formula, symmetry, method, universal anisotropy factor AU
Sc7Au3N2, Cmmm, r2SCAN, 0.28
ZrTi2Rh3, P4/mmm, r2SCAN, 0.33
CrVO4, C2/m, r2SCAN+U, 0.65
Hf2NbPd, P4/mmm, r2SCAN, 4.3
ZrFe4In, F-43m, r2SCAN, 1.3
Zr3NiCu2, Cmmm, r2SCAN, 0.12
BaIn4, P-1, r2SCAN, 1.5
MnCo7, Fm-3m, r2SCAN, 5.5
SrAu2SiTe4, I222, r2SCAN+rVV10, 2.2
HfVSi, I4/mmm, r2SCAN, 8.1
La2AgAl5, Cmcm, r2SCAN, 0.59
Pd4Cu, I4/mmm, r2SCAN, 1.9